formula	space group	theory	remark	result
KNaTa2O6	R3	hybrid DFT (HSE06)	-	computed band gap 6.17 eV
orthorhombic Fe3Pr2B12	Pmm2, No. 25	DFT-PBE	-	shear modulus 133 GPa; Young's modulus 327 GPa
trigonal Li2TeCl6	P-31m, No. 162	hybrid DFT (HSE06)	-	computed least direct gap 3.32 eV
orthorhombic MgLi2Br4	Cmmm, No. 65	hybrid DFT (HSE06)	-	computed band gap 5.85 eV
tetragonal Pt4Rh4B	I4/mmm, No. 139	DFT-PBE	-	net magnetic moment 0.00 μB/atom
tetragonal Ga4MnZnSe8	P-4, No. 81	r2SCAN+rVV10	-	volume 24.1 Å³/atom
tetragonal Li7Na3S5	I4mm, No. 107	r2SCAN+rVV10	-	formation energy -1.42 eV/atom
Na6BiH2Cl	R3	r2SCAN+rVV10	-	volume 20.6 Å³/atom
monoclinic MgKBr3	Pm, No. 6	DFT (r2SCAN)	-	formation energy -1.77 eV/atom
cubic Cd4MgTb	F-43m, No. 216	DFT-PBE	4f moments left out	net magnetic moment 0.00 μB/atom
cubic VZrF6	Fm-3m, No. 225	r2SCAN+U	-	density 3.13 g/cm³; energy above competing phases 2 meV/atom
hexagonal AgCs3O	P63/mmc, No. 194	DFT (r2SCAN)	-	net magnetic moment 0.00 μB/atom
CaV(BO3)2	P-1	DFT (r2SCAN)	-	bulk modulus 133 GPa
trigonal Mo2FeBaO8	P-3m1, No. 164	DFT (r2SCAN)	-	largest atomic moment 3.45 μB
orthorhombic Ta4LuB5	Cmcm, No. 63	DFT-PBE	-	formation energy -0.74 eV/atom
rhombohedral Cr3In4MnO14	R-3, No. 148	r2SCAN+U	-	density 6.37 g/cm³; energy above competing phases 68 meV/atom